crystal & symmetry & case & method & remark & result \\
\hline
tantalum nitride (TaN) & P$\bar{6}$m2 & Ru impurity, rich limits from the elemental reference phases or the onset of spontaneous vacancy formation, neglecting secondary compound phases & RPBE on r2SCAN geometries & the same calculation in r2SCAN missed its lab check & activation energy for Ta-vacancy-mediated diffusion at equilibrium under Ta-rich conditions, referenced to the most stable site 5.32 eV; Q (V_Ta mechanism, equilibrium, N-rich, from the most stable site) 3.43 eV \\
ditantalum nitride (Ta$_2$N) & P$\bar{3}$1m & Mo impurity, rich limits from the elemental reference phases or the onset of spontaneous vacancy formation, neglecting secondary compound phases & optB86b-vdW on r2SCAN geometries & the same calculation in r2SCAN missed its lab check & activation energy for Ta-vacancy-mediated diffusion at equilibrium under Ta-rich conditions, referenced to the most stable site 5.99 eV; Q (V_Ta mechanism, equilibrium, N-rich, from the most stable site) 4.44 eV \\
tantalum disilicide (TaSi$_2$) & P6$_2$22 & Ti impurity, rich limits from the elemental reference phases or the onset of spontaneous vacancy formation, neglecting secondary compound phases & RPBE on r2SCAN geometries & the same calculation in r2SCAN missed its lab check; this route is in doubt & activation energy for Ta-vacancy-mediated diffusion at equilibrium under Ta-rich conditions, referenced to the most stable site 8.28 eV; Q (V_Ta mechanism, equilibrium, Si-rich, from the most stable site) 6.94 eV \\
tantalum hemicarbide (Ta$_2$C) & P$\bar{3}$m1 & W impurity, rich limits from the elemental reference phases or the onset of spontaneous vacancy formation, neglecting secondary compound phases & RPBE on r2SCAN geometries & the same calculation in r2SCAN missed its lab check & activation energy for Ta-vacancy-mediated diffusion at equilibrium under Ta-rich conditions, referenced to the most stable site 8.76 eV; Q (V_Ta mechanism, equilibrium, C-rich, from the most stable site) 7.76 eV \\